DFT results

Task: estimate the r2SCAN+rVV10 result for C6H15NO8 (P21, #4).
Answer: hydrostatic pressure coefficient of the energy gap -11.9 meV/GPa, calculated band-gap deformation potential dE_g/d ln V 0.26 eV, calculated hydrostatic deformation potential of the lowest direct gap (dE/d ln V) 0.88 eV and bulk modulus under hydrostatic loading 21.6 GPa

Task: estimate the r2SCAN+rVV10 result for Sn2(BF4)F3 (Pnma, #62).
Answer: hydrostatic pressure coefficient of the energy gap -54.2 meV/GPa, calculated band-gap deformation potential dE_g/d ln V 1.05 eV, calculated hydrostatic deformation potential of the lowest direct gap (dE/d ln V) 0.92 eV and bulk modulus under hydrostatic loading 19.3 GPa

Q: What does r2SCAN+U give for MgMn2Ge4O12 (C2, #5)?
A: The hydrostatic pressure coefficient of the energy gap is 15.6 meV/GPa, the calculated band-gap deformation potential dE_g/d ln V is -1.78 eV, the calculated hydrostatic deformation potential of the lowest direct gap (dE/d ln V) is -1.58 eV, the logarithmic volume derivative of the magnetic moment is 0.15 and the bulk modulus under hydrostatic loading is 114 GPa.

Task: estimate the r2SCAN+U result for Mg30FeAlO32 (P4/mmm).
Answer: hydrostatic pressure coefficient of the energy gap 45.0 meV/GPa, calculated band-gap deformation potential dE_g/d ln V -7.53 eV and bulk modulus under hydrostatic loading 167 GPa